First-principles data

Q: What does r2SCAN+rVV10 give for a (0001) slab of laitakarite (Bi4Se3)?
A: The surface energy per unit area is 0.21 J/m2.

Task: estimate the phonons at Γ and the response to a field (r2SCAN) result for kesterite Cu2ZnGeS4 in I-4 (temperature: 600, bands: hse06, carriers: electrons, doping: 19).
Answer: static dielectric constant ε_s (AMSET input) 10.4 and effective polar-optical-phonon (POP) energy 39 meV

Q: What does r2SCAN give for sodium barium nitride (NaBa3N) in P6_3/mmc?
A: The theoretical density is 3.39 g/cm^3, the decomposition energy (negative if stable) is -23 meV per atom, the cohesive energy is 2.79 eV atom⁻¹ and the density of states at the Fermi level is 0.60 per eV per atom.

Task: estimate the r2SCAN result for Ca4Hf4O11 in Pm.
Answer: lattice thermal conductivity along the a axis at 300 K from the Boltzmann transport equation with r2SCAN 3.71 W m-1 K-1, κ_ph(300 K) parallel to b from the Peierls–Boltzmann equation at the r²SCAN level 2.99 W m-1 K-1, c-axis lattice thermal conductivity at 300 K from the Boltzmann transport equation with r2SCAN 3.53 W m-1 K-1, κ-weighted median phonon MFP (r2SCAN, BTE, 300 K) 35.6 nm, Tr(κ_L)/3 of the isotopically pure material at 300 K (BTE, r2SCAN functional) 3.42 W m-1 K-1 and four-phonon scattering fraction for heat-carrying modes at 300 K from the Boltzmann transport equation with r2SCAN 12.7 %

Q: What does r2SCAN give for radium niobium oxide (Ra5Nb4O15) in P-3m1?
A: The lattice thermal conductivity along the a axis at 300 K from the Boltzmann transport equation with r2SCAN is 1.64 W m-1 K-1, the κ_ph(300 K) parallel to b from the Peierls–Boltzmann equation at the r²SCAN level is 1.64 W m-1 K-1, the c-axis lattice thermal conductivity at 300 K from the Boltzmann transport equation with r2SCAN is 1.19 W m-1 K-1, the κ-weighted median phonon MFP (r2SCAN, BTE, 300 K) is 9.2 nm, the Tr(κ_L)/3 of the isotopically pure material at 300 K (BTE, r2SCAN functional) is 1.49 W m-1 K-1 and the four-phonon scattering fraction for heat-carrying modes at 300 K from the Boltzmann transport equation with r2SCAN is 17.4 %.

Q: What does G₀W₀@r2SCAN give for Sc2GeI2 in R-3m?
A: The onset energy of fast electron-initiated impact ionization (G0W0) is 3.57 eV, the theoretical E_g (G0W0, as used in the ionization rates) is 0.66 eV, the onset of fast hole impact ionization (II) in one-shot GW is 3.8 eV and the one-shot GW lifetime of electrons 15 eV above the bottom of the conduction band is 0.41 fs.

Task: estimate the r2SCAN result for holmium vanadium oxide (HoVO4) in I4_1/a.
Answer: ΔH_f -3.30 eV atom⁻¹

Q: What does r2SCAN give for a (20-1) slab of Y2Ge2O7 in P-1?
A: The surface energy per unit area is 0.93 J/m2.

Q: What does Boltzmann equation in r2SCAN give for MgZn2Te3 in Cc?
A: The max/min LTC anisotropy at 300 K (DFT-r2SCAN + BTE) is 1.10, the κ_lat along the lowest-conductivity axis (T = 300 K, BTE, r²SCAN) is 11.57 W m-1 K-1, the mean phonon Γ/ω (r2SCAN, 300 K) is 1.0 % and the κ_l,avg (300 K, phonon BTE, r2SCAN) is 12.03 W m-1 K-1.

Task: estimate the Boltzmann equation in r2SCAN+U result for K2NiO2 in I4/mmm (remark: without scattering by spins).
Answer: κ_lat anisotropy ratio (max/min) at 300 K from BTE calculations using r2SCAN with a Hubbard U correction 1.46, r2SCAN+U BTE phonon thermal conductivity κ_ph in the direction of poorest heat conduction at 300 K 3.27 W m-1 K-1, κ_l,avg (300 K, phonon BTE, r2SCAN+U) 3.77 W m-1 K-1 and average lattice thermal conductivity at 300 K for a grain size of 50 nm (r2SCAN+U) 2.7 W m-1 K-1

Task: estimate the HSE06 result for ZnCuAgSiSe4 in I-4.
Answer: theoretical VBM–CBM gap 1.43 eV

Q: What does HSE06 give for TaMo2O6 in P42/mnm (remark: without spin-orbit coupling)?
A: The n-type Fermi surface complexity factor N_v*K* from HSE06 is 0.9, the HSE06 electron effective mass along the lightest direction is 1.04 m₀, the largest principal electron effective mass (HSE06) is 1.11 m₀, the min[E_CB2(k) − E_CB1(k)] for k near the CBM (HSE06) is 0.62 eV, the assured n-type complexity factor calculated with the HSE06 hybrid functional is 0.9 and the assured HSE06 electron DOS effective mass is 0.96 m₀.

Task: estimate the vdW-DF-cx result for thorium carbide (Th2C) in R-3m.
Answer: ΔH_f -0.24 eV atom⁻¹

Task: estimate the HSE06+D3 result for Ga2BiAs in I-42d.
Answer: ΔH_f -0.17 eV atom⁻¹

Task: estimate the r2SCAN result for Y2CoSi2 in C2/m.
Answer: theoretical density 5.15 g/cm^3, decomposition energy (negative if stable) 19 meV per atom, cohesive energy 5.23 eV atom⁻¹ and density of states at the Fermi level 0.56 per eV per atom

Q: What does Meep, on r2SCAN+rVV10 give for Ca4Rh5P5 in Cmcm?
A: The extinction ratio of the wire grid at 365 nm is 17.5 dB and the wire-grid polarizer transmittance at 365 nm is 62 %.